Simulation summary

We ran GGA-PBEsol on Na2CdSnS3Se in Cm and found that its E_form is -0.7 eV atom⁻¹. When CsRbLi2Se2 in P4mm is calculated with GGA-PBEsol, the E_form is -1.2 eV atom⁻¹. When ordered In0.5Al0.25Ga0.25P0.75As0.25 in Cm is calculated with r²SCAN, the max. Γ phonon freq. (computed cell) is 397.7 1/cm and the E_mix (ref. In2Ga2P3As and In2Al2P3As, both Cmm2) is 1.028 meV atom⁻¹. We ran GGA-PBEsol on Ca4GeTe5 in I4/mmm and found that its lowest optical-branch frequency at the BZ center (negative for an imaginary mode) is -101.5 1/cm.